Simulation summary

AgTlI2 [I4/mcm]; r2SCAN (remark: doubtful: it includes the strain energy of another functional's geometry); formation energy -0.6 eV/atom